- amorphous InGaZnO4 with 6.9 OH per nm², band of the bend of OH bonded to Mo (mixed with the torsion of OH bonded to Mo; one mode per cell) at the reacting site after the step O-MoO2Cl* + H2O → O-MoO2(OH)* + HCl (earlier: MoO2Cl2 binds at O-H and loses Cl as HCl), 1.2 nm² cell: PBEsol (remark: such values missed their lab check in r2SCAN+rVV10; one small patch, and a learned potential made the glass; the product may have lower forms) band position (harmonic approximation) 1180 cm^-1
- non-crystalline In–Ga–Zn oxide with [In]:[Ga]:[Zn] = 5:1:6, Zn atom (bonded to 4 O; 2.75 Å from the defect) at interstitial H (charge +1; as a hydroxyl; nearest metals Zn at 2.4 Å, Ga at 2.6 Å, Zn at 2.6 Å, Zn at 2.7 Å and In at 2.8 Å): HSE06 on r2SCAN geometries (remark: such values missed their lab check; a learned potential made the glass) ⁶⁷Zn C_Q 21.4 MHz
- non-crystalline In–Ga–Zn oxide with [In]:[Ga]:[Zn] = 10:1:1, O atom (neighbours Ga at 2.03 Å (which has 5 O), In at 2.11 Å (6 O), In at 2.16 Å (6 O)), sample from quench run 6, no defects, structurally rearranged to lower energy, line broadening of 1 eV, absolute energy scale set by the measured peak of ZnO: r2SCAN with a full core hole (remark: such values missed their lab check; a learned potential made the glass) oxygen K-edge XAS onset (0.25 Mb cross-section threshold) 531.32 eV, centre of gravity of the oxygen K-edge X-ray absorption spectrum over 528–548 eV 538.41 eV, location of the 1st of 5 maxima in the O K-edge absorption cross-section 533.3 eV, energy of the 2nd of 5 peaks in the O K-edge XANES 536.6 eV, energy of the 3rd of 5 peaks in the O K-edge XAS spectrum 539.9 eV, position of the 4th of 5 absorption peaks at the O K edge 542.2 eV
- non-crystalline In–Ga–Zn oxide with [In]:[Ga]:[Zn] = 3:2:1, O atom (neighbours Ga at 1.86 Å (which has 5 O), Zn at 1.88 Å (3 O), In at 2.05 Å (5 O); 3.65 Å from the defect) at an O vacancy holding one H (charge +1; as H on metal; the missing O was bonded to 1 Ga and 3 Zn; nearest metals Ga at 1.8 Å, Zn at 2.1 Å, Zn at 2.4 Å, Zn at 2.5 Å and In at 3.2 Å): HSE06 ΔSCF on r2SCAN geometries (remark: not checked against measurements; a learned potential made the glass; without the cell's charged background, about 0.2 eV higher per unit of positive charge) oxygen 1s core-level binding energy minus its mean value in the film without defects 0.48 eV
- ZrCp(NMe2)3 adsorbed on a free monolayer of WS2, coverage 0.72 per nm², intact: r2SCAN+rVV10 shortest non-bonded adsorbate H to surface S distance 2.76 Å, maximum adsorption-induced Zr–C bond length change -0.049 Å, maximum adsorption-induced Zr–N bond length change 0.026 Å
- wurtzite AlN [P63mc], interstitial Al, net spin 1 μB at charge +2 and 0 μB at charge +1: HISS (remark: one charge is never the lowest (negative U); such barriers missed their lab check, and real ones can be far lower) electron capture barrier E$_{b}$ (classical, CCD, initial charge state q = +2) 0.79 eV, Marcus barrier for electron capture in charge state +2 0.26 eV, Marcus barrier for valence-band hole capture by the +1 charge state 1.26 eV
- vapor-phase conversion of VOCl$_{3}$ and CH$_{3}$ into VOCl$_{2}$ and CH$_{3}$Cl by an abstraction mechanism: PBE0-D3(BJ)//ωB97X-D3(BJ) (remark: the same calculation in ωB97M-V missed its lab check on activation energies) Δ‡H at 298 K (doublet PES, referenced to separated reactants) 2.5 kJ mol⁻¹
- one Mo atom on free-standing monolayer 1H-MoTe2 with one Te vacancy in the upper face: rev-vdW-DF2 on r2SCAN+rVV10 geometries (remark: not checked against measurements; assumes that the spin changes freely; leaving the opening costs more) top-to-bottom penetration barrier (E$_{b}$) from the as-landed adsorbed state 2.50 eV, through-sheet diffusion barrier from below, starting at the landing site 2.50 eV
- hydrogen-passivated Ge(100)-2×1 surface with a single H on every dimer atom, F atom (in F2N; bonded to N; one of 2 alike) of reacted NF3 (split into F2N (on Ge) and F (on Ge)), surface concentration Γ = 0.78 nm⁻²: r2SCAN ΔSCF on r2SCAN+rVV10 geometries (remark: not checked against measurements; other products may be lower; less sure, as electrons probably drifted into a level that the hole pulls down) chemical shift ΔE$_{b}$ of the fluorine 1s binding energy relative to fluorine bonded to nitrogen in NF$_{3}$ vapour -4.45 eV, final-state contribution to the F 1s core-level shift relative to F bonded to N in gas-phase NF$_{3}$ -2.62 eV
- bare (0001)-oriented Ru, band of the symmetric C-H stretch of CH3 bonded to O (one mode per cell) at the reacting site before the step OMe* → H2C=O* + H* (earlier: OMe is adsorbed alone), cell area 1.0 nm²: r2SCAN+rVV10 (remark: such values missed their lab check in r2SCAN+rVV10) band position (harmonic approximation) 3000 cm^-1, anharmonic vibrational frequency in the Morse approximation 2869 cm^-1, harmonic wavenumber with deuterium substituted for hydrogen 2144 cm^-1
- reactant complex of the gas-phase abstraction Rh(EtCp)(chd) + CH3 → Rh(cyclo[C(CHCH3)CHCHCHCH])(chd) + CH4, doublet; chd: 1,3-cyclohexadiene: PW6B95-D3(BJ)//ωB97X-D3(BJ) (remark: not checked against measurements) ΔH_298 with respect to the isolated reactants -6.8 kJ mol⁻¹
- bare TiN(100), C atom (in C4H12NSi; bonded to 3 H and N; one of 2 alike) of the adsorbed product of the step SiMe2(NMe2)2 → SiMe2(NMe2)* + NMe2*, coverage 0.86 per nm²: r2SCAN ΔSCF on r2SCAN+rVV10 geometries (remark: not checked against measurements; the product may have lower forms) initial-state part of the C 1s shift (relative to C bonded to 3 H and N in gaseous SiMe2(NMe2)2, after adding the adsorbate-free surface's work function) 0.12 eV
- single C atom adsorbed on Al(100): PBEsol (remark: not checked against measurements) E$_{ad}$, free-atom reference (negative for exothermic adsorption) -7.581 eV
- reaction H2* → 2 H* on Ru/Si-terminated CsCl-type RuSi(110) precovered with 6.2 P per nm², surface cell area 0.97 nm²: r2SCAN+rVV10//rev-vdW-DF2 (remark: the same calculation in rev-vdW-DF2 missed its lab check on clean surfaces' barriers) transition-state energy relative to the adsorbed reactant 0.67 eV, activation barrier for the back reaction starting from separately adsorbed products 0.79 eV, apparent activation barrier, referenced to the gas-phase reactant 0.59 eV
- N-incorporated SiO$_{2}$ on 4H-SiC(11-20), C atom (bonded to 1 C at 1.67 Å and 3 Si at 1.93 to 1.94 Å; bonded to the added C; 5.1 Å into the 4H-SiC from the interface) at C on Si's site (charge 0; 3.7 Å into the 4H-SiC from the interface) in a stack: PBEsol ΔSCF on HSE06 geometries (remark: atoms' shifts narrowly missed their lab check; one small model of the interface) XPS binding-energy shift of C 1s from the same atom's defect-free value 0.62 eV, initial-state term of ΔE$_{B}$(C 1s) relative to the same atom in the defect-free model 0.73 eV, ΔE$_{B}$^final(C 1s), screening term only, vs. the same atom without the defect -0.11 eV
- adsorbate-free Ir (111) facet, C atom (bonded to 2 H, N and C; C-N 1.47 Å, C-C 1.52 Å; one of 3 alike) of intact adsorbed Zr(NEtMe)4, surface concentration Γ = 0.63 nm⁻²: r2SCAN ΔSCF on r2SCAN+rVV10 geometries (remark: its lab check passed, but had no case like this) C 1s core-level binding energy relative to E$_{F}$ (calibrated against one experimental peak) 284.64 eV